Simulation summary

According to r²SCAN, tetragonal TaTe₄ [P4/mcc, no. 124] (r2SCAN-relaxed structure) (remark: without dispersion, so weakly bound layers or chains may lie too far apart) has a product ρλ of resistivity and mean free path (constant mean free path, along a) of 69.7 ×10⁻¹⁶ Ω m², a product ρλ of resistivity and mean free path (constant mean free path, along c) of 23.3 ×10⁻¹⁶ Ω m² and a product ρλ of resistivity and mean free path (constant mean free path, from the conductivity's mean over directions) of 41.9 ×10⁻¹⁶ Ω m². According to r²SCAN, Zr2Ga3 [Fdd2] (r2SCAN structure, axes c < a < b) has a product ρλ of resistivity and mean free path (constant mean free path, along a) of 22.9 ×10⁻¹⁶ Ω m², a product ρλ of resistivity and mean free path (constant mean free path, along b) of 26.8 ×10⁻¹⁶ Ω m², a product ρλ of resistivity and mean free path (constant mean free path, along c) of 13.7 ×10⁻¹⁶ Ω m² and a product ρλ of resistivity and mean free path (constant mean free path, from the conductivity's mean over directions) of 19.5 ×10⁻¹⁶ Ω m². According to RPBE, tetragonal Pt₂Si [I4/mmm, no. 139] (remark: not checked against measurements) has a product ρλ of resistivity and mean free path (constant mean free path, along a) of 17.4 ×10⁻¹⁶ Ω m², a product ρλ of resistivity and mean free path (constant mean free path, along c) of 6.47 ×10⁻¹⁶ Ω m² and a product ρλ of resistivity and mean free path (constant mean free path, averaged over directions) of 11.1 ×10⁻¹⁶ Ω m². At the GGA-PBEsol level, L12 ScRh₃ (remark: not checked against measurements) shows a product ρλ of resistivity and mean free path (constant mean free path) of 7.09 ×10⁻¹⁶ Ω m². According to r2SCAN + spin-orbit coupling, V3CAs [Cmcm] (r2SCAN structure, axes a < c < b) has a product ρλ of resistivity and mean free path (constant mean free path, along a) of 10.9 ×10⁻¹⁶ Ω m², a product ρλ of resistivity and mean free path (constant mean free path, along b) of 17.5 ×10⁻¹⁶ Ω m², a product ρλ of resistivity and mean free path (constant mean free path, along c) of 11.3 ×10⁻¹⁶ Ω m² and a product ρλ of resistivity and mean free path (constant mean free path, from the conductivity's mean over directions) of 12.6 ×10⁻¹⁶ Ω m². According to GGA-PBEsol, tetragonal ZrNi₂Al₅ [I4/mmm, no. 139] (remark: not checked against measurements) has a product ρλ of resistivity and mean free path (constant mean free path, along a) of 13.4 ×10⁻¹⁶ Ω m², a product ρλ of resistivity and mean free path (constant mean free path, along c) of 33.7 ×10⁻¹⁶ Ω m² and a product ρλ of resistivity and mean free path (constant mean free path, averaged over directions) of 16.8 ×10⁻¹⁶ Ω m². According to LAK, Hf2Ga3 [Fdd2] (r2SCAN structure, axes c < a < b) has a product ρλ of resistivity and mean free path (constant mean free path, along a) of 21.9 ×10⁻¹⁶ Ω m², a product ρλ of resistivity and mean free path (constant mean free path, along b) of 24.4 ×10⁻¹⁶ Ω m², a product ρλ of resistivity and mean free path (constant mean free path, along c) of 13.3 ×10⁻¹⁶ Ω m² and a product ρλ of resistivity and mean free path (constant mean free path, from the conductivity's mean over directions) of 18.5 ×10⁻¹⁶ Ω m². According to HSE, hexagonal La₃HfSb₅ [P6₃/mcm, no. 193] (r2SCAN-relaxed structure) (remark: without dispersion, so weakly bound layers or chains may lie too far apart) has a product ρλ of resistivity and mean free path (constant mean free path, along a) of 79.5 ×10⁻¹⁶ Ω m², a product ρλ of resistivity and mean free path (constant mean free path, along c) of 20.6 ×10⁻¹⁶ Ω m² and a product ρλ of resistivity and mean free path (constant mean free path, from the conductivity's mean over directions) of 40.8 ×10⁻¹⁶ Ω m². At the RPBE level, tetragonal Cu₂As [P4/nmm, no. 129] (remark: not checked against measurements) shows a product ρλ of resistivity and mean free path (constant mean free path, along a) of 9.85 ×10⁻¹⁶ Ω m², a product ρλ of resistivity and mean free path (constant mean free path, along c) of 12.5 ×10⁻¹⁶ Ω m² and a product ρλ of resistivity and mean free path (constant mean free path, averaged over directions) of 10.6 ×10⁻¹⁶ Ω m². At the HSE level, perovskite-type ScRh₃B (r2SCAN-relaxed structure) shows a product ρλ of resistivity and mean free path (constant mean free path) of 14.0 ×10⁻¹⁶ Ω m². At the LAK level, orthorhombic LuNiGa₄ [Cmcm, no. 63] (geometry optimized at the r²SCAN level, axis convention a < c < b) shows a product ρλ of resistivity and mean free path (constant mean free path, along a) of 11.5 ×10⁻¹⁶ Ω m², a product ρλ of resistivity and mean free path (constant mean free path, along b) of 28.0 ×10⁻¹⁶ Ω m², a product ρλ of resistivity and mean free path (constant mean free path, along c) of 14.4 ×10⁻¹⁶ Ω m² and a product ρλ of resistivity and mean free path (constant mean free path, from the conductivity's mean over directions) of 15.6 ×10⁻¹⁶ Ω m². According to r²SCAN, Li3Pb [Fm-3m] (r2SCAN structure) has a product ρλ of resistivity and mean free path (constant mean free path) of 12.8 ×10⁻¹⁶ Ω m².